{"formula": "NaNd3GeS7", "sg": "P63", "case": "(10-10) surface", "xc": "r²SCAN", "surface energy σ [J m-2]": 0.66}
{"formula": "TaRu3 intermetallic", "sg": "Pm-3m", "case": "(111) surface", "xc": "RPBE", "CO adsorption energy (RPBE) [eV]": -1.794}
{"formula": "copper indium selenide (Cu2InSe3)", "sg": "Cc", "case": "(13-3) surface", "xc": "r2SCAN+rVV10", "surface energy σ [J m-2]": 0.60}
{"formula": "Cu2CdGeSe3S(001) surface", "sg": "Cm", "xc": "r²SCAN", "surface energy σ [J m-2]": 0.32}
{"formula": "chalcopyrite ZnGeAs2", "xc": "HSE", "E_form [eV per atom]": -0.23, "observed": "formation enthalpy = -73.2 kJ/mol"}
{"formula": "zirconium nitride (Zr5N2)", "sg": "C2/c", "case": "(100) surface", "xc": "r2SCAN+rVV10", "E_vac − E_F [eV]": 3.11}
{"formula": "barium gadolinium selenide (BaGd2Se6)", "sg": "Immm", "xc": "HSE", "calculated direct band gap [eV]": 1.03}
{"formula": "BaMg4Si3", "sg": "P4/mmm", "xc": "r2SCAN+rVV10", "elongation ratio of the Wulff shape": 1, "flatness of the crystal's equilibrium form": 1.144, "proportion of the equilibrium particle surface occupied by the dominant facet type [%]": 42, "weighted surface energy of the Wulff shape [J m-2]": 0.93, "formation energy E_f of 5 nm NPs [eV per atom]": -0.179, "equilibrium crystal shape (ECS) sphericity Ψ": 0.93}